AgFSSr [P4/nmm, #129]; DFT-r2SCAN; effective mass of holes in the a–b plane: 0.83 m0
Cl$_2$CoH$_2$MgO$_2$ [P3m1, #156]; r²SCAN+U+rVV10 shifted to the HSE06 gap; lowest photon energy with direct absorption coefficient α$_{dir}$ ≥ 1 μm⁻¹: 4.79 eV; theoretical blueshift of the absorption onset from the bandgap: 0.22 eV; lowest photon energy with direct absorption coefficient α$_{dir}$ ≥ 10 μm⁻¹: 5.52 eV; absorption coefficient at 589 nm from direct transitions: 0.00 per μm; ideal solar cell efficiency for a 0.5 μm thick absorber with direct absorption only: 0.0 %
BaCdGa$_4$O$_8$ [Imm2, #44]; DFT-r2SCAN; ΔE(VB1–VB2): 0.04 eV
CoMn$_3$Si [P2$_1$3, #198]; DFT-r2SCAN; mean atomic volume: 12.4 Å3/atom
BaF$_6$FeK [P312, #149]; r²SCAN+U; mean atomic volume: 18.1 Å3/atom
Bi$_2$Cl$_9$Rb$_3$ [P321, #150]; r²SCAN+rVV10; electric field gradient (EFG) V$_{zz}$ at bismuth nuclei: -4.50 ×10²¹ V/m²; η$_Q$(Bi): 0.00; magnitude of the Bi quadrupole coupling constant: 46.0 MHz; position of the highest-frequency peak in the bismuth NQR spectrum: 7.66 MHz
Ba$_2$Ga$_3$InPd$_4$ [P$\bar{4}$m2, #115]; DFT-r2SCAN; rigidity modulus: 17.4 GPa; tensile modulus: 48.3 GPa; Poisson coefficient: 0.39; density: 7.72 g/cm³; bulk modulus under hydrostatic loading: 73.1 GPa; A$_U$: 1.4
Co$_6$Ge$_4$ScSi$_2$ [P6/mmm, #191]; DFT-r2SCAN (remark: metallic, and in good metals electrons carry most of the heat); bulk-to-shear modulus ratio: 1.58; speed of longitudinal sound waves: 6.77 km/s; shear wave velocity: 3.97 km/s; mean sound velocity v$_m$: 4.40 km/s; θ$_{Debye}$: 565 K; κ$_{ph}$,min: 1.5 W/(m K)